First-principles data

Formula, System, Theory, Remark, Result
a-InZnO (In:Zn = 1:3), "Zn atom (bonded to 4 O at 1.95 to 1.98 Å), defect-free, melt-quenched sample 5", DFT (r2SCAN), such values missed their lab check; a learned potential made the glass, ⁶⁷Zn quadrupole coupling constant (C_Q) -10.5 MHz; electric field gradient asymmetry parameter 0.79
amorphous 2:1:3 indium-gallium-zinc oxide, "Zn atom (bonded to 4 O at 1.94 to 2.04 Å), defect-free, melt-quenched sample 5", HSE06 on r2SCAN geometries, such values missed their lab check; a learned potential made the glass, ⁶⁷Zn quadrupole coupling constant (C_Q) 20.0 MHz
a-GaZnO (Ga:Zn = 1:1), "Zn atom (bonded to 4 O; to 5 O without the defect; 3.02 Å from the defect) at an O vacancy holding one H (charge -1; as H on metal; the missing O was bonded to 2 Ga and 1 Zn; nearest metals Ga at 1.9 Å, Zn at 2.1 Å, Ga at 2.6 Å, Zn at 3.0 Å and Zn at 3.1 Å)", LAK on r2SCAN geometries, such values missed their lab check; a learned potential made the glass; metals trap two of the electrons, ⁶⁷Zn quadrupole coupling constant (C_Q) 36.0 MHz
amorphous 5:1:6 indium-gallium-zinc oxide, "Zn atom (bonded to 4 O; 3.57 Å from the defect) at an O vacancy holding two H (charge 0; as one H on metal and a hydroxyl; the missing O was bonded to 2 In and 1 Ga; nearest metals Ga at 1.9 Å, In at 2.3 Å, In at 2.5 Å, Zn at 3.2 Å and Zn at 3.8 Å)", LAK on r2SCAN geometries, such values missed their lab check; a learned potential made the glass; it may ionize in a larger cell, ⁶⁷Zn quadrupole coupling constant (C_Q) -19.3 MHz